DFT results

Within rVV10, ordered MoSSe0.5Te0.5 (Pm) is found to have an orientationally averaged effective hole mass (harmonic average) of 1.111 m₀, a Voigt–Reuss–Hill shear modulus of 28.37 GPa, a Young's modulus E in the Hill approximation of 71.22 GPa and an isotropic Poisson ratio (VRH) of 0.255. Within r2SCAN, Pb3S3SeSn (R3m) (remark: doubtful) is found to have an orientationally averaged effective hole mass (harmonic average) of 0.113 m₀. Within LDA, O6PtSrTe (P312) is found to have an orientationally averaged effective hole mass (harmonic average) of 3.008 m₀. Within r2SCAN, Ag2Ga2GeO6 (C2/m) is found to have an orientationally averaged effective hole mass (harmonic average) of 1.858 m₀, a Voigt–Reuss–Hill shear modulus of 38.77 GPa, a Young's modulus E in the Hill approximation of 105.5 GPa, an isotropic Poisson ratio (VRH) of 0.361, a polycrystalline longitudinal sound velocity of 5.350 km/s and a transverse sound velocity vt of the polycrystalline aggregate of 2.495 km/s. Tl2SnF2Br4 (C2/m) was studied in r2SCAN+rVV10, where its orientationally averaged effective hole mass (harmonic average) equals 1.010 m₀. A sheet of SnZnS2 (Cm) (3 layers) was studied in r2SCAN+D3(BJ)-ATM+SOC, where its orientationally averaged effective hole mass (harmonic average) equals 1.555 m₀. CsLi3Ta2Nb2S12 (C2/m) was studied in r2SCAN (remark: doubtful: the gap is so narrow that the bands may be inverted), where its orientationally averaged effective hole mass (harmonic average) equals 0.124 m₀. Within PBEsol, AlGa2NP2 (I-4m2) is found to have an orientationally averaged effective hole mass (harmonic average) of 0.257 m₀, a Voigt–Reuss–Hill shear modulus of 56.04 GPa, a Young's modulus E in the Hill approximation of 142.8 GPa, a single-crystal elastic constant C11 of 195.2 GPa and a single-crystal elastic constant C12 of 43.18 GPa. Within PBEsol, ordered Ga0.4Al0.6P0.2As0.8 (Imm2) (remark: doubtful: it relaxed to a cell whose proportions differ from the given one's by over 8%) is found to have an orientationally averaged effective hole mass (harmonic average) of 0.203 m₀. Within LAK, Al4N3P (Pm-3m) is found to have an orientationally averaged effective hole mass (harmonic average) of 0.446 m₀. Within r2SCAN+rVV10, rutile HfO2 is found to have an orientationally averaged effective hole mass (harmonic average) of 1.910 m₀. Within r2SCAN, AgH4K2Tl (Imm2) is found to have an orientationally averaged effective hole mass (harmonic average) of 0.417 m₀ and an optical transition energy (median) of 3.639 eV.